Computed values

hexagonal YMnCo4 (space group P63mc), (10-13) surface by DFT-r2SCAN => surface energy 1.9 J/m2
Be4TeSe3 (space group I-42m), (110) surface by r2SCAN+rVV10 => surface energy 0.7 J/m2
β1-trinickel silicide, (110) surface, NSP calculation by DFT-r2SCAN => surface energy 2.5 J/m2
cubic RhCuAl2 (space group Fm-3m), (331) surface by DFT-r2SCAN => surface energy 1.6 J/m2
RbIrNbO6 (space group Cm), (110) surface by DFT-r2SCAN (remark: may be polar) => surface energy 0.8 J/m2
hexagonal MoZn2 (space group P63/mmc), (11-23) surface by DFT-r2SCAN => surface energy 2.1 J/m2
tetragonal PtPaSe (space group P4/nmm), (001) surface by r2SCAN+rVV10 => surface energy 0.6 J/m2
Cd2InAsS2 (space group Cmc21), (130) surface by r2SCAN+rVV10 => surface energy 0.5 J/m2
LiDy2NbO6 (space group R3), (01-15) surface by DFT-r2SCAN (remark: may be polar) => surface energy 1.5 J/m2
trigonal Sc2Ru3In (space group P-3m1), (01-12) surface by DFT-r2SCAN => surface energy 1.6 J/m2
tetragonal CdGa2SnP4 (space group I-4), (100) surface by r2SCAN+rVV10 => surface energy 1.0 J/m2
cubic CaTe2 (space group Pa-3), (511) surface by DFT-r2SCAN (remark: may be polar) => surface energy 0.4 J/m2
monoclinic Li5Ni4AlTi2O12 (space group C2), (101) surface by DFT-r2SCAN => surface energy 0.9 J/m2
Pt4SeS3 (space group P2), (110) surface by DFT-r2SCAN => surface energy 1.0 J/m2
tetragonal AgAlSi2As4 (space group I-4), (110) surface by DFT-r2SCAN (remark: may be polar) => surface energy 0.7 J/m2
DyCu2BS4 (space group P3121), (10-11) surface by DFT-r2SCAN => surface energy 0.5 J/m2
triclinic Fe3CoSi4 (space group P1), (1-20) surface by DFT-r2SCAN => surface energy 2.1 J/m2
cubic LiMgPt6 (space group Fm-3m), (331) surface by DFT-r2SCAN => surface energy 1.8 J/m2
cubic Cu3Sn2Si3P6 (space group I-43m), (100) surface by DFT-PBEsol (remark: may be polar) => surface energy 0.9 J/m2
cubic Hf2GeN4 (space group Fd-3m), (310) surface by DFT-r2SCAN => surface energy 1.7 J/m2
hexagonal KZnN (space group P63/mmc), (0001) surface by DFT-r2SCAN => surface energy 0.5 J/m2
hexagonal SrMg2N2 (space group P63/mmc), (10-10) surface by DFT-r2SCAN => surface energy 1.0 J/m2
rhombohedral Pt4Ge3As2Te3 (space group R3), (2-1-13) surface by r2SCAN+rVV10 => surface energy 1.3 J/m2
monoclinic Li10Au3Zn4GaAl2As10 (space group C2), (10-1) surface by DFT-r2SCAN => surface energy 0.5 J/m2
Mg5Ag2P4 (space group I-42m), (111) surface by DFT-r2SCAN => surface energy 0.8 J/m2
Ac2AgIn (space group Fm-3m), (110) surface by r2SCAN+rVV10 => surface energy 0.9 J/m2
orthorhombic CoPN2 (space group Fdd2), (101) surface by DFT-r2SCAN (remark: may be polar) => surface energy 0.7 J/m2
orthorhombic CsSrAsSe4 (space group P212121), (310) surface by r2SCAN+rVV10 => surface energy 0.3 J/m2
Cu3Al (space group C2/m), (001) surface by DFT-r2SCAN => surface energy 1.6 J/m2
monoclinic Nb3V3O8 (space group P2/m), (100) surface by r2SCAN+U => surface energy 1.7 J/m2
rhombohedral CdBrCl (space group R3m), (01-18) surface by r2SCAN+rVV10 => surface energy 0.2 J/m2
hexagonal La3PdGa3Si2 (space group P-62m), (30-32) surface by DFT-r2SCAN => surface energy 1.1 J/m2